Calculated properties

At the DFT (r2SCAN) level, carbon at the phosphorus position next to silicon at the indium position (C_P–Si_In) in ZB InP (charge 0, C3v symmetry, local vibrational mode: the 3rd highest of 6 found about its light atoms, 2-fold degenerate) (remark: further local modes may be missing) shows a KE(defect Si)/KE(mode) of 0.50, a largest single-atom fractional contribution to the mode kinetic energy among the 3 P neighbors 2.37 Å away from the Si of the defect of 0.15, a kinetic energy fraction of the mode localized on the 2nd largest contributor of the 3 P neighbors at 2.37 Å from the defect Si of 0.13, a kinetic energy fraction of the mode localised on the 3rd largest contributor of the 3 P neighbours at 2.37 Å from the defect Si of 0.09 and a KE(defect C)/KE(mode) of 0.04.
According to r2SCAN ΔSCF, Zr on Si's site next to interstitial Cu in alpha-quartz SiO2 (P3221) (charge +1, atom: Cu with 4 O at 2.03 to 2.14 Å, part of the defect) (remark: such values missed their lab check, which had only other elements) has a ΔEB(Cu 2p) relative to Cu_i (q = +1) of -0.33 eV, a Cu 2p BE shift due to initial-state effects, relative to the Cu_i defect at q = +1 of -0.14 eV and a final-state screening term in ΔEB(Cu 2p) relative to Cu_i(q = +1) of -0.19 eV.
According to r2SCAN ΔSCF on r2SCAN+rVV10 geometries, a surface Pt atom (bonded to 9 Pt, and to C of the adsorbate; 0.2 Å above the adsorbate-free surface's top heavy atom) beside the adsorbed product of the step GaMe3 → GaMe2* + Me* on pristine Pt(111) (surface concentration Γ = 0.94 nm⁻²) (remark: its lab check passed, but had no case like this; the program warned about the relaxation's electronic state; the product may have lower forms) has a Pt 4f7/2 BE (vs. EF, one-point calibration to experiment) of 71.53 eV, a Pt 4f7/2 BE shift from the substrate signal of 0.47 eV, an initial-state Pt 4f7/2 chemical shift referenced to the substrate signal of -0.01 eV and a final-state relaxation term in BE(Pt 4f7/2) − BE(substrate Pt 4f7/2) of 0.48 eV.
At the TASK level, O on C's site with added H near the interface of nitrided SiO2 on the polar faces of 4H-SiC (6.8 Å into the 4H-SiC from interface 1, the Si face, (0001), of 4H-SiC against nitrided SiO2) (remark: one site in one model; the passivant doesn't stay bonded at the defect; the same calculation in HSE06 missed its lab check) shows an E(+3/+1) − EV in terms of the 4H-SiC valence band edge of 0.04 eV, an E(+1/0) − EV in terms of the 4H-SiC valence band edge of 2.75 eV and an E(0/-1) − EV in terms of the 4H-SiC valence band edge of 2.86 eV.
According to DD-r2SCAN, aluminum at the magnesium position next to a vacancy on the magnesium sublattice (Al_Mg–V_Mg) in B1 MgO (lowest-energy structure taken separately for each charge) (remark: not checked against measurements) has an E(−/0) - E_VBM of 1.85 eV, a pressure coefficient of the energy separation from the VBM up to the (0/-1) level of 1 meV/GPa and a pressure derivative of the (0/-1) level depth below the conduction-band minimum of 64 meV/GPa.
According to a mean-field microkinetic model on RPBE//rev-vdW-DF2 (worse than guessing on published processes), thermal atomic layer deposition of tungsten on tungsten (110) by alternating exposures to first W((CH3)3CN)2(N(CH3)2)2 and then CH3CH2OH (doses: 10 Pa for 2 s then 100 Pa for 10 s, with 5 s purges) (remark: this model missed its lab check; the model has no sink for the precursor's carbon, so any that stays limits growth; no growth of W, with solid WC favoured; that may be false, as this functional puts deposition too far uphill) has a net areal density of W atoms added per cycle at 100 °C of 0.00 atoms/nm², a net areal density of W atoms added per cycle at 200 °C of 0.00 atoms/nm², a net areal density of W atoms added per cycle at 300 °C of 0.00 atoms/nm² and a net areal density of W atoms added per cycle at 400 °C of 0.00 atoms/nm².
According to PBEsol on HSE06 geometries, tungsten at the hafnium position (W_Hf) in HfO4Zr (No. 7) (polar orthorhombic phase, Hf and Zr in alternate (001) planes, charge +1, spin 1/2, about C1 symmetry, nucleus: W with 7 O at 1.93 to 2.21 Å, part of the defect and with the most spin) (remark: transition-metal guests' couplings missed their lab check; the orbital term is left out, and may be large; the isotropic part lacks core polarization) has an axial hyperfine parameter b for ¹⁸³W (with A∥ = a + 2b) of -31.4 MHz.
At the DFT (r2SCAN) level, carbon at the fluorine position (C_F) in α-AlF3 (No. 167) (remark: the spin is unsure) shows an unpaired electron number in the q = +5 state of 0.0.
According to r2SCAN-D4//ωB97X-D3(BJ), the gas-phase silylation VOCl3 + SiH2Cl2 → VO(SiHCl2)Cl2 + HCl (remark: not checked against measurements; a species has a lower, rearranged form) has a heat of reaction ΔH at 298 K of 124.7 kJ mol⁻¹.
At the rev-vdW-DF2 level, the reaction SiH3CH3* → CH3* + SiH3* on Si-terminated CoSi2(111) precovered with 0.7 iPr-dad per nm² (1.49 nm² cell, iPr-dad: 1,4-diisopropyl-1,4-diazabutadiene) shows a carbon-silicon distance in the activated complex (bond being broken) of 2.31 Å, a magnitude of the TS imaginary frequency with the slab atoms held fixed of 514 cm^-1, a net adsorbate charge at the transition state from Bader analysis of -0.13 e and a ZPE(TS) − ZPE(reactant state) of -0.06 eV.
According to DFT (LDA), Pca2₁ Hf0.5Zr0.5O2 with 6.25% Er on cation sites, compensated by vacancies on 1.56% of O sites (+2% biaxially strained (001) film, disorder represented by a single Hf15Zr15Er2O63 SQS, concerted polarization flip, polar and spacer layers exchanging roles) (remark: not checked against measurements) has a ΔE between final and initial polarization states, E_final − E_initial, with dopants kept on their original sites of 10.7 meV per formula unit and a switched charge density along c divided by two (Ps) of 46.0 μC/cm².
According to transition-state theory on HSE06-D3(BJ)//r2SCAN+rVV10 with a ωB97M-V cluster correction, the reaction Ge2H5* + H* → GeH2* + GeH4(g) (elimination from an adsorbed fragment; the group's GeH3 leaves with the other site's H, and its Ge atom bonds to that site) at two bonded surface atoms (Ge-Ge2H5 and Ge-H) on (110)-oriented Si with an otherwise H-saturated surface (simulation cell of area 1.25 nm²) (remark: not checked against measurements; the saddle may be that of another motion; this method's largest rise lies between other states) has a log₁₀(k/s⁻¹) for barrier crossing at 400 °C of -2.5, a log₁₀(k/s⁻¹) for barrier crossing at 600 °C of 1.5, a log₁₀(k/s⁻¹) for barrier crossing at 800 °C of 3.9 and a log₁₀(k/s⁻¹) for barrier crossing at 1000 °C of 5.6.
According to a mean-field microkinetic model on r2SCAN+rVV10//rev-vdW-DF2 (worse than guessing on published processes), thermal ALD of TiAl on Al-terminated γ-TiAl(110) from Ti(C6H6)2, then AlH3(N(CH3)3) (doses: 10 Pa for 2 s then 100 Pa for 10 s, with 5 s purges) (remark: this model missed its lab check; the model has no sink for the precursor's carbon, so any that stays limits growth; some by-products' volatility is assumed; saturation is unsure, as dense layers rebuild the surface; the slab's lower magnetic state isn't used; the cycles deposit an excess of the co-reactant's metal; the co-reactant alone keeps depositing its own metal) has a net areal density of Ti atoms added per cycle at 400 °C of 0.013 atoms/nm².
According to PBE0-D3(BJ)/SMD//B3LYP-D4, Ge–O bond cleavage in Ge(OH)3-OH by F⁻ in aqueous solution (with 3 extra explicit water molecules and 1 M etchant, via an associative route) (remark: this method missed its lab check) has a log10 k (Eyring, per bond, k in s⁻¹, 25 °C, 1 M etchant) of 1.4.
At the HSE06-D3(BJ)//r2SCAN+rVV10 level, the etch step *Hf + *OH + HF(g) + NH3(g) → *Hf-F + H2O(g) + NH3(g) (HF turning OH into H2O, with NH3 as the proton's relay) on hydroxylated monoclinic HfO2(001), with 7.6 bridging OH per nm² (1.06 nm² cell) (remark: not checked against measurements; a barrierless path may exist; a better way to the gas may need less; a higher saddle may lie on the way; the saddle covers only a later part of the step) shows an effective barrier including desorption, defined as the largest rise from any state to a later state of 2.30 eV.
At the r2SCAN+rVV10 level, one Ar atom on free-standing monolayer 1H-MoS2 with a double S vacancy spanning both faces at minimum separation (remark: bonds of the sheet break open; new bonds form within the sheet) shows a ΔZPE at the permeation transition state relative to the gas phase of 0.034 eV.